Computed values

| Crystal | Symmetry | Case | Theory | Remark | EA [eV] | expt. |
|---|---|---|---|---|---|---|
| ScGaO₃ | R3c | (112̄0)-oriented surface, 7.7 Å thick | DFT (LDA) | - | 4.12 | - |
| Janus SnSSe | P3m1 | sheet, 2 layers | DFT (LDA) | doubtful | 5.41 | - |
| NaTaN₂ | R3̄m | (112̄0)-oriented surface, 9.3 Å thick | DFT-PBEsol | - | 2.36 | - |
| ZrTiO₄ | C2/m | (100)-oriented surface, 12.2 Å thick | DFT-PBE | - | 3.83 | - |
| Hg₂Mg₃S₄Se | R3m | (112̄0)-oriented surface, 6.2 Å thick | DFT-HSE06 | - | 3.58 | - |
| MgHgZnTe₃ | P3m1 | (112̄0)-oriented surface, 4.5 Å thick | DFT-PBE | - | 2.98 | - |
| orthorhombic BaCl2 | Pnma | (010) surface, 7.0 Å film | DFT-PBEsol | - | 1.90 | - |
| InGaN₂ | Pmc2₁ | (010)-oriented surface, 17.7 Å thick | DFT-PBE | - | 4.69 | - |
| CaCd2As2 | P-3m1 | (11-20) surface, 6.7 Å film | PW91 | - | 4.25 | - |
| Ba₂AgSb | Fm3̄m | (110)-oriented surface, 5.9 Å thick | DFT-PBE | - | 2.60 | - |
| Janus PtSSe | P3m1 | sheet, 2 layers | DFT (LDA) | doubtful | 4.58 | - |
| Ga2TeSe | P-3m1 | sheet, 1 layer | PBEsol+D3 | doubtful | 3.79 | - |
| anti-Ruddlesden-Popper Ca₄P₂O | - | (100)-oriented surface, 8.9 Å thick | PBE+D4 | - | 1.98 | - |
| TaVO₅ | P2₁/m | (010)-oriented surface, 7.5 Å thick | vdW-DF2 | - | 5.20 | - |
| Pb4SnSe5 | R-3m | (010) surface, 8.6 Å film | DFT-PBEsol | - | 3.75 | - |
| CdHgZnTe₃ | Cm | (010)-oriented surface, 9.2 Å thick | DFT-PBEsol | - | 4.13 | - |
| Ga2CS | R3m | (11-20) surface, 7.0 Å film | PBE+D3(BJ) | - | 4.27 | - |
| ZrO2 | P42/nmc | (100) surface, 5.4 Å film | r2SCAN+rVV10 | - | 2.09 | ZrO2 (phase not stated): electron affinity 2.4 eV |
| alpha-Ga₂O₃ | R3̄c | (0001)-oriented surface, 6.7 Å thick | DFT-PBEsol | - | 4.09 | Ga2O3 (C2/m): electron affinity 4 eV |
| NbS₂Cl₂ | C2/m | atomically thin sheet, 1-layer-thick film | rev-vdW-DF2 | - | 4.24 | - |
| Ge3C | P3m1 | (11-20) surface, 8.9 Å film | DFT (LDA) | - | 4.61 | - |
| Mo2SeTe3 | Pmn21 | sheet, 1 layer | DFT-HSE06 | doubtful | 3.50 | - |
| BN | P6̄m2 | atomically thin sheet, 5-layer slab | DFT-PBE | - | 1.42 | BN (cubic, F-43m): electron affinity -0.3 eV |
| InS | P6₃/mmc | atomically thin sheet, 3-layer slab | PBE0@PBE | - | 4.20 | - |